DFT results

According to MACE-MPA-0 (machine-learned potential), Cd2Mn5Te7 (space group R3m) (remark: not the ground state) has a modulus of rigidity (Hill average) of 12.77 GPa, a polycrystalline Young's modulus (Hill) of 34.60 GPa, a c11 of 62.52 GPa, a c12 of 32.51 GPa, a c13 of 26.86 GPa and a c33 of 60.01 GPa. At the r2SCAN+rVV10 level, trigonal MoNb5CN5 (space group P3m1, #156) shows a calculated energy gap of 0.00 eV. At the DFT-r2SCAN level, HfNbMo2 (space group Pm) shows a crystal density of 11.03 g/cm^3, a mean NN distance of 2.746 Å, an a of 2.936 Å, a lattice parameter b of 4.536 Å, a c-axis lattice parameter of 5.350 Å and an interaxial angle β in the conventional cell of 101.7 deg. At the TPSSh level, orthorhombic ordered MgS0.25Te0.75 (space group Pmn21, #31) shows a cell volume per atom of 30.8 Å3/atom. According to HSE06+BSE, tetragonal W2MgBaO8 (space group I-4m2, #119) has an Eb^exc of the direct-exciton ground state of 1.615 eV, a lowest bright exciton energy of 4.223 eV and an index of refraction n at a wavelength of 589 nm accounting for electron-hole attraction of 1.885. According to DFT-r2SCAN, Heusler Co2MnSi (+4.5% biaxial strain in the (110) plane) has a crystal density of 7.229 g/cm^3, a mean NN distance of 2.400 Å, a shortest Co–X distance (X in the first shell) of 2.392 Å, a d_max from Co to its first coordination shell of 2.543 Å and a strain along the (110) plane normal of -2.923 %. At the PBEsol+DMFT level, cubic PdGe (space group P213, #198) shows a largest long-lived d-shell local moment in the paramagnetic state of 0.000 μB, a highest instantaneous on-site magnetic moment of the d electrons of 0.758 μB and a ratio of the quasiparticle effective mass to the band mass of 1.016. According to PBEsol+D3(BJ)-ATM, cubic TlIrHfMg (space group F-43m, #216) has a formation energy of -0.27 eV per atom. According to MS-B86bl, BaYAu2 (space group P4/mmm) (remark: doubtful) has a density of states N(E) averaged over approximately EF ± 0.2 eV of 0.765 states/eV per atom. At the DFT-PBEsol level, hexagonal NiRh3Mo2 (space group P-6m2, #187) shows a density of states N(E) averaged over approximately EF ± 0.2 eV of 1.048 states/eV per atom, an electron spin polarization in an energy window around EF of -15.46 %, a modulus of rigidity (Hill average) of 112.5 GPa, a polycrystalline Young's modulus (Hill) of 296.0 GPa, a c11 of 416.0 GPa and a c12 of 216.5 GPa. At the DFT-r2SCAN level, orthorhombic ZnPd5 (space group Cmmm, #65) shows a formation energy of -0.25 eV per atom. According to rMS-RPBEl, tetragonal InZnCa (space group I4/mmm, #139) has a cell volume per atom of 25.9 Å3/atom. At the r2SCANh level, tetragonal GaInCu2Te4 (space group I-42m, #121) shows a cell volume per atom of 28.7 Å3/atom. According to DFT-PBEsol, trigonal Al3Ru2 (space group P-3m1, #164) has a ρ(300 K) of 20.7 μΩ-cm. According to DFT-HSE06, orthorhombic SrO2 (space group Immm, #71) (-2% uniaxial strain along [100]) has a d_max from O to its first coordination shell of 1.477 Å and an average strain perpendicular to the loading direction of 0.751 %. According to DFT (LDA), orthorhombic AlTi (space group Pnma, #62) has a density of states N(E) averaged over approximately EF ± 0.2 eV of 0.610 states/eV per atom and a structural energy difference relative to the P4/mmm form of 29.51 meV per atom. According to DFT-PBEsol, Si7Ge5P16 (space group P1) has a cell volume per atom of 20.5 Å3/atom. At the DFT-PBEsol level, Co2AlGe2 (space group P-3m1) (+1% biaxial strain in the (0001) plane) shows a cell volume per atom of 13.4 Å3/atom. At the DFT-HSE06 level, orthorhombic HgAgSr2 (space group Amm2, #38) shows a calculated energy gap of 0.00 eV. At the DFT-r2SCAN level, rhombohedral SnCdPb2Te4 (space group R3m, #160) (remark: without LO-TO splitting) shows a top zone-centre optical mode of 129 cm^-1. At the PET-OMat-S (machine-learned potential) level, AgCd2GaS4 (space group I-42m) shows an incompressibility of 56 GPa. According to DFT (LDA), Mg3Ca (space group Pm-3m) (on the lattice of Mg3Y) (remark: doubtful) has an avg. Fermi velocity vF of 6.832 10⁵ m/s. At the DFT-HSE06 level, cubic MnFeNb2 (space group Fm-3m, #225) shows a net spin moment of 0.69 μB/atom. At the DFT-HSE06 level, tetragonal CdCu2I4 (space group I-42m, #121) shows a formation energy of -0.61 eV per atom.